[r2SCAN with HSE06 band edges] tetragonal BaMgO2 (P4/nmm), missing Mg atom (V_Mg): unpaired electron count at charge +1 = 1, unpaired electron count at charge 0 = 0.00, unpaired electron count at charge -1 = 1, unpaired electron count at charge -2 = 0.00
[r²SCAN] cubic LaPrMgPb (F-43m): cell volume per atom = 30.8 Å3/atom
[r²SCAN] CrNiB3 (Cmcm), (010) surface, ending in Ni over B: scalar surface stress ½ Tr f (positive if tensile) = 3.2 N/m
[r²SCAN] monoclinic Ce4Tm11S22 (C2/m), (1 0 0) surface plane, outermost layer S, subsurface Tm and S and, on the other side, outermost layer S, subsurface Tm: γ_avg = 0.89 J/m2, average tensile surface stress (τ11 + τ22)/2 = -0.2 N/m
[r²SCAN] skutterudite Co2Ge3S3, (10-11) surface plane, outermost layer GeS2, subsurface Ge, from the bulk band edges: ionization potential (IP) = 4.74 eV
[r2SCAN+rVV10] hexagonal La2Al2I (P63/mmc), (0001) surface plane, outermost layer La, subsurface Al: work function = 3.11 eV
[r2SCAN+rVV10] rhombohedral Sn4As3 (R-3m), (0001) surface plane, outermost layer Sn, subsurface As: work function = 4.64 eV
[r2SCAN with HSE06 band edges] ZrP2O7 (Pnnm), F on O's site, site 8h at 0.2 0.93 0.27, in the growth that favours it most (remark: The perfect crystal gains by a distortion that a defect or a carrier set off in another calculation, so it is probably unstable at 0 K, and these numbers are for the undistorted form): ΔHf (EF = E_VBM + Eg/2) = 0.36 eV